{"compound": "unsupported (110) nanosheet comprising 6 cationic layers of t-ZrO2 (P42/nmc)", "system": "indexed on a 3.6 × 3.6 × 5.2 Å cell, with 2 NH3 taken up on each face per 26 Å² cell", "method": "r2SCAN+rVV10", "remark": "not checked against measurements; it may have no barrier to the lower form; only metastable", "surface formation energy (mean of both faces, relative to the crystal and free NH3 at 0 K) [J/m^2]": 0.90, "energy with respect to the bulk monoclinic (P21/c) phase and isolated NH3 at 0 K [meV per cation]": 308.5, "E_ads per NH3 on the clean slab (negative if exothermic) [eV]": -1.021, "energy relative to the most stable structure found for this film [meV per cation]": 158}
{"compound": "unsupported (001) nanosheet comprising 6 cationic layers of t-Hf0.5Zr0.5O2 (P42/nmc)", "system": "indexed on a 3.6 × 3.6 × 5.2 Å cell, Hf and Zr in alternate planes, with 1 × (O replaced by NH) on each face per 26 Å² cell", "method": "r2SCAN on r2SCAN+rVV10 geometries", "remark": "not checked against measurements", "surface formation energy (mean of both faces, relative to the crystal and free NH3 and H2O at 0 K) [J/m^2]": 2.10, "E_form referenced to monoclinic P21/c bulk and free molecular NH3 and H2O at 0 K [meV per cation]": 672.9, "E(parent bulk) − E(monoclinic P21/c bulk) [meV per cation]": 113.7, "substitution energy relative to the clean slab, per O replaced by NH, with NH3 as reactant and H2O as by-product (negative if exothermic) [eV]": 1.072}
{"compound": "slab model of the monoclinic HfO2 (001) surface (P21/c, free-standing, 8 cation layers)", "system": "with 2 × (O replaced by 2 F) on each face per 26 Å² cell", "method": "LDA on r2SCAN+rVV10 geometries", "remark": "not checked against measurements", "surface formation energy (mean of both faces, relative to the crystal and free HF and H2O at 0 K) [J/m^2]": -1.02, "E_form referenced to monoclinic P21/c bulk and free molecular HF and H2O at 0 K [meV per cation]": -209.2, "energy of the exchange reaction between the bare film and HF, evolving H2O, per O replaced by 2 F (negative if exothermic) [eV]": -2.470, "abs. face-to-face vacuum-level offset [eV]": 0.00}